DFT results

Task: estimate the DFT-PBEsol result for bromine impurity at the CSL Σ3 (111)[11̄0] symmetric tilt boundary in face-centred cubic copper (area per solute atom of 0.66 nm²) (remark: only its sign in r2SCAN was checked against measurements).
Answer: Rice-Wang change in work of separation per solute atom, solute left in its as-cleaved position (negative if embrittling) -3.07 eV

Task: estimate the DFT-PBEsol result for B substituting for Si at the metastable form of the coincidence interface of Si-terminated NiSi2(111) with N-terminated TiN(111) (Γ = 1/0.88 atoms/nm², 7:12 interface supercell, twisted by 10.9°, TiN lattice strained -2.8% and -2.8%) (remark: the same calculation in r2SCAN missed its lab check; an idealized interface, with no sites tried inside the TiN; the clean interface may be only metastable; the fracture surfaces are metastable; the conductor would break within itself first).
Answer: effect of solute on work of separation, per solute atom, Rice-Wang (positive = cohesion-enhancing, negative = embrittling), NiSi₂-side fracture surface carrying the solute 1.16 eV

Q: What does DFT-PBEsol give for W on a Sc site at the Σ3 (112)[11̄0] symmetric tilt grain boundary of L1_2-ordered Al₃Sc (area per solute atom of 1.64 nm²) (remark: not checked against measurements; the cut leaves faces that lie above the crystal's plain ones)?
A: The Rice-Wang change in work of separation per solute atom, solute left in its as-cleaved position (negative if embrittling) is 0.92 eV.

Q: What does RPBE give for N_i at the (101) twin boundary in MnP-type NiSi (area per solute atom of 1.01 nm²) (remark: not checked against measurements; the fracture surfaces are metastable)?
A: The Rice-Wang strengthening energy per solute atom (positive = strengthening, negative = embrittling), solute in its most stable site on either fracture surface is -0.76 eV.

Task: estimate the DFT-r2SCAN result for P-on-Mo substitution at the tetragonal-MoSi₂(110)/Ru(0001) coincidence interface (area per solute 1.24 nm², surface cell ratio 7:19, relative rotation 4.2°, residual Ru strain 1.6% / 1.3%) (remark: this method missed its lab check; an idealized interface, with no sites tried inside the Ru; the conductor would break within itself first).
Answer: effect of solute on work of separation, per solute atom, Rice-Wang (positive = cohesion-enhancing, negative = embrittling), MoSi₂-side fracture surface carrying the solute -1.16 eV and change in Griffith work of interfacial separation due to the solute, per unit area, solute on the MoSi₂ free surface after cleavage -0.15 J m-2

Task: estimate the DFT-r2SCAN result for Ni-site Sn at the coincidence interface of NiAl(110) on O-terminated α-quartz SiO₂(0001) (Γ = 1/1.74 atoms/nm², 15:8 interface supercell, twisted by 30°, SiO₂ lattice strained 2.9% and 0.8%) (remark: this method missed its lab check; an idealized interface, with no sites tried inside the SiO2; the partner has distorted; the conductor would break within itself first; the fracture surfaces are metastable; the bare oxygen-rich face may have a lower form).
Answer: effect of solute on work of separation, per solute atom, Rice-Wang (positive = cohesion-enhancing, negative = embrittling), NiAl-side fracture surface carrying the solute -0.70 eV and change in Griffith work of interfacial separation due to the solute, per unit area, solute on the NiAl free surface after cleavage -0.06 J m-2

Task: estimate the r2SCAN+rVV10 result for interfacial Ge in the Cu(111)/two-layer graphene coincidence supercell (one solute per 0.66 nm² of interface, 12:13 surface-cell match, rotation angle 16.1°, graphene under -1.5% and -1.5% in-plane strain) (remark: the same calculation in r2SCAN missed its lab check; an idealized interface, with no sites tried inside the graphene).
Answer: Rice-Wang strengthening potency per solute atom for solute remaining on graphene after fracture (negative for an embrittler) 4.31 eV and ΔW_sep per area, solute on the graphene fracture surface 1.05 J m-2

Task: estimate the RPBE result for Sb in place of Si at the MoSi₂(110) (tetragonal) / TaN(0001) (WC-type, Ta-terminated) coincidence interface (Γ = 1/0.71 atoms/nm², 4:9 interface supercell, twisted by 0.1°, TaN lattice strained 2.8% and 2.5%) (remark: the same calculation in r2SCAN missed its lab check; an idealized interface, with no sites tried inside the TaN; the conductor would break within itself first).
Answer: effect of solute on work of separation, per solute atom, Rice-Wang (positive = cohesion-enhancing, negative = embrittling), MoSi₂-side fracture surface carrying the solute -2.23 eV

Q: What does DFT-PBEsol give for Al at the Σ7 symmetric tilt GB with (321) boundary plane and [1̄11] rotation axis in fcc Ir (area per solute atom of 0.83 nm²) (remark: only its sign in r2SCAN was checked against measurements)?
A: The Rice-Wang change in work of separation per solute atom, solute left in its as-cleaved position (negative if embrittling) is -0.43 eV.

Task: estimate the RPBE result for Mg at the coincidence interface between Rh(111) and bcc Ta(110) (area per solute 0.75 nm², surface cell ratio 6:5, relative rotation 19.5°, residual Ta strain -0.4% / -2.4%) (remark: the same calculation in r2SCAN missed its lab check; an idealized interface, with no sites tried inside the Ta; the conductor would break within itself first).
Answer: Rice-Wang change in work of separation per solute atom, solute on the Ta fracture surface (negative if embrittling) 0.60 eV

Task: estimate the DFT-r2SCAN result for Mo at the coincidence interface of Ru(0001) with β-Si₃N₄(0001) (Γ = 1/1.58 atoms/nm², 25:3 interface supercell, twisted by 30°, Si₃N₄ lattice strained 2.6% and 2.6%) (remark: this method missed its lab check; an idealized interface, with no sites tried inside the Si3N4; the fracture surfaces are metastable; includes a transfer of charge that parted faces wouldn't have).
Answer: effect of solute on work of separation, per solute atom, Rice-Wang (positive = cohesion-enhancing, negative = embrittling), Si₃N₄-side fracture surface carrying the solute 1.70 eV and change in Griffith work of interfacial separation due to the solute, per unit area, solute on the Si₃N₄ free surface after cleavage 0.17 J m-2

Q: What does RPBE give for Zr replacing Al at the (211) twin in θ CuAl₂ (area per solute atom of 0.74 nm²) (remark: not checked against measurements)?
A: The Rice-Wang change in work of separation per solute atom, solute left in its as-cleaved position (negative if embrittling) is 1.11 eV.

Task: estimate the RPBE result for bcc Mo Σ5 (001) twist grain boundary containing Zr (area per solute atom of 0.99 nm²) (remark: only its sign in r2SCAN was checked against measurements).
Answer: Rice-Wang strengthening energy per solute atom (positive = strengthening, negative = embrittling), solute in its most stable site on either fracture surface -0.52 eV

Task: estimate the DFT-r2SCAN result for P-for-Mo substitution at the commensurate tetragonal MoSi₂(110)/β-Si₃N₄(0001) interface (Γ = 1/0.53 atoms/nm², 3:1 interface supercell, twisted by 29.9°, Si₃N₄ lattice strained 3.1% and 2.8%) (remark: this method missed its lab check; an idealized interface, with no sites tried inside the Si3N4; the fracture surfaces are metastable; holds only for this coverage, as the guest rebuilds the face; includes a transfer of charge that parted faces wouldn't have).
Answer: effect of solute on work of separation, per solute atom, Rice-Wang (positive = cohesion-enhancing, negative = embrittling), Si₃N₄-side fracture surface carrying the solute 0.21 eV and change in Griffith work of interfacial separation due to the solute, per unit area, solute on the Si₃N₄ free surface after cleavage 0.06 J m-2

Task: estimate the RPBE result for Cl in place of Sc at the Al₃Sc(111)/AlN(0001̄) (wurtzite, N-terminated) coincidence interface (Γ = 1/1.16 atoms/nm², 4:13 interface supercell, twisted by 13.9°, AlN lattice strained 3.2% and 3.2%) (remark: the same calculation in r2SCAN missed its lab check; an idealized interface, with no sites tried inside the AlN; a lower, rearranged form isn't counted; the conductor would break within itself first; the fracture surfaces are metastable).
Answer: effect of solute on work of separation, per solute atom, Rice-Wang (positive = cohesion-enhancing, negative = embrittling), Al₃Sc-side fracture surface carrying the solute -1.44 eV

Task: estimate the DFT-PBEsol result for Pd segregant at the N-terminated Mo(110)/TiN(111) coincidence interface (Γ = 1/0.98 atoms/nm², 14:13 interface supercell, twisted by 0.8°, TiN lattice strained 0.2% and -2.7%) (remark: the same calculation in r2SCAN missed its lab check; an idealized interface, with no sites tried inside the TiN; the fracture surfaces are metastable).
Answer: effect of solute on work of separation, per solute atom, Rice-Wang (positive = cohesion-enhancing, negative = embrittling), TiN-side fracture surface carrying the solute 0.83 eV